Calculated properties

ScIn3C3 [P63/mmc] (on the lattice of ScGa3C3) was studied in r²SCAN+rVV10, where its orientationally averaged effective hole mass (harmonic average) equals 0.280 mₑ.

SnZrO3 [Amm2] was studied in vdW-DF, where its orientationally averaged effective hole mass (harmonic average) equals 0.628 mₑ.

Within SG4, C16H4Cl4N4 [P-1] (at 2 GPa) is found to have an orientationally averaged effective hole mass (harmonic average) of 1.474 mₑ.

Within DFT (r2SCAN), YAlGeO5 [Pbam] (+2.25% shear strain between [100] and [001]) (remark: doubtful) is found to have an orientationally averaged effective hole mass (harmonic average) of 1.750 mₑ.

LuAgS2 [I41md] (at 1.5 GPa) was studied in mBEEF, where its orientationally averaged effective hole mass (harmonic average) equals 0.568 mₑ.

Within DFT (r2SCAN), Pb4MgS3Se2 [I4mm] (+3% shear strain between [100] and [001]) (remark: doubtful: the cells may differ in a second way, such as a distortion that only some of them made, so their differences needn't come from the stated change) is found to have an orientationally averaged effective hole mass (harmonic average) of 0.294 mₑ, a total energy per atom referenced to zero strain of -0.931 meV atom⁻¹ and a shear component of the stress tensor of 0.099 GPa.

Within hybrid DFT (HSE06), RbKSrCr2O8 [R3m] (remark: doubtful) is found to have an orientationally averaged effective hole mass (harmonic average) of 2.855 mₑ.

Within DFT (r2SCAN), PbCd2S3 [P3m1] (remark: doubtful) is found to have an orientationally averaged effective hole mass (harmonic average) of 1.519 mₑ.

RuO4 [C2/c] (+2% biaxial strain in the (001) plane, other dimensions held) was studied in rev-vdW-DF2 (remark: doubtful), where its orientationally averaged effective hole mass (harmonic average) equals 3.079 mₑ.

PbCdS2 [P3m1] (at 2 GPa) was studied in DFT (PBEsol) (remark: doubtful), where its orientationally averaged effective hole mass (harmonic average) equals 0.620 mₑ.

Within DFT (LDA), C24H22N2O4 [P-1] (remark: doubtful) is found to have an orientationally averaged effective hole mass (harmonic average) of 3.123 mₑ.

Within DFT (r2SCAN), Ba2SrTi3O9 [Amm2] (-3% biaxial strain in the (010) plane) is found to have an orientationally averaged effective hole mass (harmonic average) of 1.181 mₑ.

Within MS0, In5GaAlN7 [R3m] (-1.5% uniaxial strain along [0001], other dimensions held) (remark: doubtful) is found to have an orientationally averaged effective hole mass (harmonic average) of 0.642 mₑ.

CaMg2As2O8 [R-3] was studied in DFT (r2SCAN), where its orientationally averaged effective hole mass (harmonic average) equals 2.937 mₑ.

Within rMGGAC, Cs3KAg2As2 [Pm] (on the lattice of Cs3KAg2P2) is found to have an orientationally averaged effective hole mass (harmonic average) of 1.990 mₑ.

Cs3KRb2O6 [Imm2] (+2.4% biaxial strain in the (001) plane, other dimensions held) was studied in N12, where its orientationally averaged effective hole mass (harmonic average) equals 2.799 mₑ.